{"formula": "Rb2La2SSe3", "sg": "P3m1", "xc": "SevenNet-0+D3(BJ) (machine-learned potential)", "lowest optical phonon at the zone centre (negative if imaginary) [cm⁻¹]": 33.06}
{"formula": "Nb6Mn4AgPd", "sg": "I4/mmm, No. 139", "xc": "rSCAN", "density of states within about 0.4 eV of the Fermi level [states/eV per atom]": 0.647}
{"formula": "SrMgSb", "sg": "I4/mmm, No. 139", "case": "4 GPa", "xc": "DFT-PBEsol", "volume [Å³/atom]": 26.6}
{"formula": "Ba3SeTe2", "sg": "P-3m1, No. 164", "xc": "DD-PBE0", "calculated smallest direct gap [eV]": 2.933}
{"formula": "TiAu2In", "sg": "Fm-3m, No. 225", "xc": "DFT-PBEsol", "bulk modulus [GPa]": 144}
{"formula": "PdGaSn", "sg": "F-43m, No. 216", "xc": "DFT-PBEsol", "remark": "without LO-TO splitting", "highest zone-center phonon [cm-1]": 167}
{"formula": "WB4 (tungsten tetraboride)", "sg": "P63/mmc, No. 194", "xc": "HISS+SOC", "calculated band gap [eV]": 0.00}
{"formula": "Ca3Ag2Si", "sg": "P4/mmm, No. 123", "xc": "rMS-RPBEl", "volume [Å³/atom]": 25.4}
{"formula": "PbHfO3 (lead hafnium oxide)", "sg": "R3m, No. 160", "case": "-2.25% (0001) biaxial strain", "xc": "DFT (LDA)", "energy relative to the unstrained cell [meV/atom]": 13.44, "mean in-plane stress, positive in tension [GPa]": -7.105}
{"formula": "HfCuSi2", "sg": "P4/nmm, No. 129", "case": "+2.4% (001) biaxial strain", "xc": "DFT-PBEsol", "volume [Å³/atom]": 15.1}
{"formula": "InAlPSb", "sg": "R3m", "case": "+2.4% uniaxial strain along [1-100]", "xc": "DFT-PBEsol", "energy relative to the unstrained cell [meV/atom]": 3.083, "uniaxial stress, positive in tension [GPa]": 1.688}
{"formula": "AuCu4In", "sg": "P3m1, No. 156", "xc": "PET-OMAD-S (machine-learned potential)", "lowest optical phonon at the zone centre (negative if imaginary) [cm⁻¹]": 43.34}
{"formula": "RaCaPd2O6", "sg": "P3m1", "xc": "DFT (LDA)", "remark": "doubtful: it includes the strain energy of another functional's geometry", "formation energy [eV/atom]": -1.73}
{"formula": "MgHfN2", "sg": "R-3m, No. 166", "case": "10 GPa", "xc": "DFT-r2SCAN", "remark": "without LO-TO splitting", "highest zone-center phonon [cm-1]": 699}
{"formula": "ScRhPt2", "sg": "P4/mmm", "case": "+1% uniaxial strain along [100]", "xc": "DFT-r2SCAN", "volume [Å³/atom]": 15.4}
{"formula": "Cu2Si", "sg": "Fm-3m", "case": "on the lattice of Cu2Ge", "xc": "SCAN", "calculated band gap [eV]": 0.00}
{"formula": "ordered Zn0.5Cd0.5Cl2", "sg": "P2221, No. 17", "xc": "DFT-r2SCAN", "density [g/cm³]": 3.156, "mean distance to the nearest neighbour [Å]": 2.347, "lattice constant b [Å]": 10.98, "mean distance from the Cl site to its 2 nearest neighbours [Å]": 2.382}
{"formula": "BaCaAuGa", "sg": "R3m, No. 160", "case": "keeping the BaCaIrGa lattice", "xc": "DFT-PBEsol", "resistivity times mean free path, ρλ (along c) [10⁻¹⁶ Ω m²]": 24.46}
{"formula": "PbCdBr2I2", "sg": "C2/m", "case": "+3.38% shear strain between [010] and [001]", "xc": "r2SCAN+D3(BJ)", "lowest optical phonon at the zone centre (negative if imaginary) [cm⁻¹]": 32.56}
{"formula": "ZrTe", "sg": "P4/nmm", "case": "-1.2% biaxial strain in the (001) plane", "xc": "r2SCAN+D3(BJ)", "lowest optical phonon at the zone centre (negative if imaginary) [cm⁻¹]": 69.32}
{"formula": "HfPd5Zn", "sg": "P4/mmm", "xc": "PET-OMat-S (machine-learned potential)", "elastic constant C44 [GPa]": 69.46, "Poisson's ratio (Hill average)": 0.329, "longitudinal speed of sound in a polycrystal [km/s]": 4.286, "transverse speed of sound in a polycrystal [km/s]": 2.164, "elastic Debye temperature [K]": 283.6}
{"formula": "CdAlCl4", "sg": "P-1, No. 2", "xc": "HSE06+D3(BJ)", "volume [Å³/atom]": 26.8}
{"formula": "Zr2VMo2", "sg": "R-3m, No. 166", "xc": "DFT-PBEsol", "bulk modulus [GPa]": 158}
{"formula": "AuPbAs", "sg": "P3m1, No. 156", "xc": "SevenNet-l3i5 (machine-learned potential)", "formation energy [eV/atom]": -0.06}
{"formula": "CsTl2BiF6", "sg": "R3, No. 146", "xc": "PET-MAD-S 1.6 (machine-learned potential)", "bulk modulus [GPa]": 21}
{"formula": "Ti2Ge", "sg": "P-62m, No. 189", "xc": "r2SCAN+SOC", "formation energy [eV/atom]": -0.68}
{"formula": "Co4Ni5PtCu2", "sg": "I4/mmm, No. 139", "xc": "PET-OMat-S (machine-learned potential)", "bulk modulus [GPa]": 183}
{"formula": "Al6NP2As3", "sg": "P3m1, No. 156", "xc": "DFT (LDA)", "remark": "doubtful: the gap is so narrow that the bands may be crossed or inverted", "calculated band gap [eV]": 0.11}
{"formula": "MAX-phase Ta2GaC", "case": "-1.2% (0001) biaxial strain", "xc": "MS-PBEl", "volume [Å³/atom]": 14.0}
{"formula": "PdSnSe2", "sg": "R-3m, No. 166", "xc": "DFT-r2SCAN", "density of states within about 0.2 eV of the Fermi level [states/eV per atom]": 0.579, "mean Fermi velocity [10⁵ m/s]": 6.800, "Drude plasma energy (mean over directions) [eV]": 6.097, "Drude plasma energy (in the basal plane) [eV]": 6.039, "Drude plasma energy (along c) [eV]": 6.212, "resistivity times mean free path, ρλ (mean over directions) [10⁻¹⁶ Ω m²]": 9.958}
{"formula": "MgZrIrNi", "sg": "F-43m, No. 216", "xc": "optB86b-vdW", "volume [Å³/atom]": 15.8}
{"formula": "ordered BaS0.5Te0.5", "sg": "R3m, No. 160", "xc": "DFT-r2SCAN", "remark": "without LO-TO splitting", "highest zone-center phonon [cm-1]": 182}